{"compound": "GaCrWO6", "space_group": "#102", "method": "r²SCAN+U shifted to the HSE06 gap", "ordinary index no at 589 nm (E ⊥ c)": 2.35, "refractive index for 589 nm light polarised parallel to the c-axis": 2.47}
{"compound": "Na2CaZrSe4", "space_group": "P2/m", "method": "r²SCAN+rVV10", "average volume per atom [Å3/atom]": 24}
{"compound": "CaYCu2Ga4", "space_group": "#38", "method": "r²SCAN", "bulk resistivity times mean free path along the axis where the product is largest [×10⁻¹⁶ Ω m²]": 26.5}
{"compound": "AsP3", "space_group": "Pm", "method": "r²SCAN+rVV10", "hydrostatic pressure coefficient of the energy gap [meV/GPa]": -141, "calculated band-gap deformation potential dE_g/d ln V [eV]": 3.53, "calculated volume deformation potential of the minimum direct band gap [eV]": 3.46, "K [GPa]": 25.0}
{"compound": "SrZn2SnGe", "space_group": "#107", "system": "tin-119 Mössbauer spectra", "method": "r²SCAN", "isomer shift at Sn nuclei (CaSnO3 or SnO2 standard) [mm/s]": 1.80, "ΔEQ(Sn) [mm/s]": -0.92, "electric field gradient Vzz at Sn [×10²¹ V/m²]": 11.1, "ηQ(Sn)": 0.00}
{"compound": "YNiGaGe2", "space_group": "Cmmm", "method": "r²SCAN", "average QTAIM charge of Y [e]": 1.71, "average QTAIM charge of Ni [e]": -0.68, "average QTAIM charge of Ga [e]": 0.07, "average QTAIM charge of Ge [e]": -0.55}
{"compound": "HfTiZn", "space_group": "#129", "method": "r²SCAN", "L*": 78, "CIELAB a*": 0.00, "yellowness (b*)": 1, "chroma (C*ab)": 1}
{"compound": "TlAg2AsSe4", "space_group": "#23", "method": "r²SCAN+rVV10", "interband imaginary permittivity ε″ at 0.5 eV": 0.11, "interband imaginary permittivity ε″ at 0.75 eV": 0.24, "interband imaginary permittivity ε″ at 1 eV": 0.78, "interband imaginary permittivity ε″ at 1.25 eV": 1.6, "interband imaginary permittivity ε″ at 1.5 eV": 2.7, "interband imaginary permittivity ε″ at 2 eV": 4.8}
{"compound": "K3InSe3", "space_group": "C2/m", "method": "r²SCAN+rVV10", "enthalpy of formation [eV/atom]": -1.2}
{"compound": "BaAg2BiAs", "space_group": "#129", "method": "r²SCAN+rVV10", "remark": "metallic, and in good metals electrons carry most of the heat", "B/G ratio": 2.34, "speed of longitudinal sound waves [km s⁻¹]": 3.39, "shear wave velocity [km s⁻¹]": 1.77, "average elastic wave velocity vm [km s⁻¹]": 1.98, "ΘD [K]": 199, "minimum lattice thermal conductivity κ_min [W m⁻¹ K⁻¹]": 0.44}
{"compound": "Ta4BAs", "space_group": "P4/mcc", "method": "r²SCAN", "remark": "metallic, and in good metals electrons carry most of the heat", "B/G ratio": 1.91, "speed of longitudinal sound waves [km s⁻¹]": 5.15, "shear wave velocity [km s⁻¹]": 2.86, "average elastic wave velocity vm [km s⁻¹]": 3.18, "ΘD [K]": 383, "minimum lattice thermal conductivity κ_min [W m⁻¹ K⁻¹]": 0.99}
{"compound": "Hf2Zr3Ni2", "space_group": "#12", "method": "r²SCAN", "C_abs/V of a small sphere in water (400–700 nm) [μm²/μm³]": 15, "C_abs/V of a small sphere in water (700–1350 nm) [μm²/μm³]": 4.3}
{"compound": "Sc4Si2C", "space_group": "#12", "method": "r²SCAN", "stiffness matrix element C46 [GPa]": 2.0}
{"compound": "La2NiGeO6", "space_group": "#14", "method": "r²SCAN+U", "nearest-neighbour bond length d(Ge–O) [Å]": 1.90, "nearest-neighbour bond length d(Ni–O) [Å]": 2.06, "nearest-neighbour bond length d(La–O) [Å]": 2.41}
{"compound": "Y4CoIn", "space_group": "#15", "method": "r²SCAN", "average QTAIM atomic volume of Y [Å3]": 22.1, "average QTAIM atomic volume of Co [Å3]": 29.4, "average QTAIM atomic volume of In [Å3]": 46.6}
{"compound": "Ca3Zn4Si2", "space_group": "#12", "method": "r²SCAN", "stiffness matrix element C46 [GPa]": -9.9}
{"compound": "Ni2TeO6", "space_group": "#136", "method": "r²SCAN+U", "unscreened plasma frequency [eV]": 1.03, "rms electron group velocity at EF [×10⁵ m/s]": 1.58, "ρ0λ product [×10⁻¹⁶ Ω m²]": 83.9, "minimum unscreened plasma frequency [eV]": 0.95, "largest principal value of ωp [eV]": 1.07, "electrical resistivity times electron mean free path (ρ·λ) for transport along the best axis [×10⁻¹⁶ Ω m²]": 75.2}
{"compound": "Eu2H3Br", "space_group": "P-3m1", "method": "r²SCAN", "occupation n_5d per Eu atom": 1.3, "occupied Eu 5d band center relative to the valence band maximum [eV]": -5.12, "occupation n_4f per Eu atom": 6.9, "occupied Eu 4f band center relative to the valence band maximum [eV]": -0.88, "occupation n_1s per H atom": 1.1, "occupied H 1s band center relative to the valence band maximum [eV]": -4.94}
{"compound": "Fr2WBr6", "space_group": "#225", "method": "r²SCAN+U+rVV10", "electron effective mass [m₀]": 14.00}
{"compound": "Sr2MgPd4Al3", "space_group": "#115", "method": "r²SCAN", "average QTAIM atomic volume of Sr [Å3]": 18.7, "average QTAIM atomic volume of Mg [Å3]": 7.1, "average QTAIM atomic volume of Pd [Å3]": 31.4, "average QTAIM atomic volume of Al [Å3]": 11.7}
{"compound": "LaPdZn2Si", "space_group": "#44", "method": "r²SCAN", "unscreened plasma frequency [eV]": 4.77, "rms electron group velocity at EF [×10⁵ m/s]": 6.13, "ρ0λ product [×10⁻¹⁶ Ω m²]": 14.2, "minimum unscreened plasma frequency [eV]": 4.41, "largest principal value of ωp [eV]": 5.39, "electrical resistivity times electron mean free path (ρ·λ) for transport along the best axis [×10⁻¹⁶ Ω m²]": 11.6}
{"compound": "AgCuFeO4", "space_group": "#12", "method": "r²SCAN+U", "maximum sphere-projected spin moment [Bohr magnetons]": 3.39, "energy by which the best altermagnetic configuration is favored over the best non-altermagnetic one [meV per magnetic atom]": -7.4}
{"compound": "YScW4", "space_group": "F-43m", "method": "r²SCAN", "D(EF) [per eV per atom]": 1.04}
{"compound": "Cs2Sn2Se3", "space_group": "#2", "system": "tin-119 Mössbauer spectra", "method": "r²SCAN+rVV10", "isomer shift at Sn nuclei (CaSnO3 or SnO2 standard) [mm/s]": 2.95, "ΔEQ(Sn) [mm/s]": 1.15, "electric field gradient Vzz at Sn [×10²¹ V/m²]": -13.8, "ηQ(Sn)": 0.14}
{"compound": "Ba2Pd2Ge", "space_group": "#43", "method": "r²SCAN", "average volume per atom [Å3/atom]": 26}
{"compound": "Sb2Te5", "space_group": "#12", "method": "r²SCAN+rVV10", "stiffness matrix element C11 [GPa]": 10.6, "stiffness matrix element C12 [GPa]": 3.8, "stiffness matrix element C13 [GPa]": 0.9, "stiffness matrix element C22 [GPa]": 67.6, "stiffness matrix element C23 [GPa]": 16.9, "stiffness matrix element C33 [GPa]": 16.7}
{"compound": "CsNpOsO6", "space_group": "Imma", "method": "r²SCAN", "energy offset ΔE to the next same-spin valence band [eV]": 0.03}
{"compound": "CuMg14NiO16", "space_group": "#47", "method": "r²SCAN+U", "energy above hull (E_hull) [meV/atom]": 16, "density [g/cm^3]": 4.01}
{"compound": "Ta3Se8Br6", "space_group": "#2", "method": "r²SCAN+rVV10", "density of states at the Fermi level with spin-orbit coupling [per eV per atom]": 0.06}
{"compound": "Co3Pt12Cu", "space_group": "#123", "method": "r²SCAN", "nearest-neighbour bond length d(Co–Pt) [Å]": 2.72, "smallest platinum–platinum separation d_min [Å]": 2.73, "nearest-neighbour bond length d(Pt–Cu) [Å]": 2.74}
{"compound": "Tl5ScS4", "space_group": "C2/m", "method": "r²SCAN+rVV10 shifted to the HSE06 gap", "static index of refraction (electronic only)": 3.07, "high-frequency dielectric constant ε∞": 9.44, "index of refraction n for 589 nm light": 4.01, "birefringence in the long-wavelength limit": 0.170, "birefringence at a wavelength of 589 nm": 0.659, "direct optical absorption onset E_onset at 1 μm⁻¹ [eV]": 2.07}
{"compound": "Ba2CuRhO6", "space_group": "#12", "method": "r²SCAN", "magnetic moment at the Cu site [Bohr magnetons]": 0.85}